Computed values

At the r2SCAN level, beryllium in an interstitial position (Be_i) in Si3Ti5 in P63/mcm shows a Be magnetic moment of 0.01 Bohr magnetons, a trace of the relaxation volume tensor of 7.2 Å³ and a closest Be-Ti contact of 2.35 Å.

At the r2SCAN level, substitutional beryllium on an tantalum site in a-Ir45Ta55 (mean over sites) (remark: a learned potential made the glass) shows an atomic magnetic moment of Be of 0 Bohr magnetons and a NN distance around Be of 2.43 Å.